First-principles data

CaF2 in Fm-3m, Cl migration by the interstitial mechanism, path: the lowest for long-range travel, charge +1; DFT-r2SCAN (remark: it may have changed its form; not checked against measurements); lowest migration barrier over all orientations under +2% biaxial strain in the (001) plane 1.092 eV